Computed values

We ran HSE06 on an O vacancy near the interface of a-Al2O3 on In2O3(001) in the bixbyite (Ia-3) structure (0.0 Å into the amorphous Al2O3 from interface 2, at a site bonded to 2 Al + 2 In) (remark: one site in one model; one charge is only metastable; a nearby site is lower; a lower state of another sort isn't counted; includes a wider rearrangement of the stack; not converged with the cell's size; a lower structure may be missing; this method missed its lab check; includes rebonding) and found that its vertical level above valence band of bixbyite In2O3 (charge +1 to +2) is 1.74 eV, its E(q = +2, geometry of q = +1) − E(q = +2, relaxed geometry) is 1.34 eV and its ΔQ = (Σ mi ΔR_i²)^½ between charge states +2 and +1 is 11.3 amu^½ Å.